First-principles data

hexagonal AlScIn₂O₆ in P6̄m2 | B3LYP | calculated band gap 4.25 eV
KPdIn in F-43m, at 3 GPa | DFT (PBE) | lattice constant a 6.836 Å | density 5.414 g/cm³ | mean distance to the nearest neighbour 2.960 Å | shortest distance from In to its first shell of neighbours 2.960 Å | longest distance from In to its first shell of neighbours 2.960 Å | change in volume -8.117 %
tetragonal Hf₃PbBa₂O₉ in P4/mmm | PET-OMat-S (machine-learned potential) | volume 14.7 Å³ per atom
cubic Ti₂PbBaO₆ in Fm3̄m | DFT (PBEsol) | volume 12.3 Å³ per atom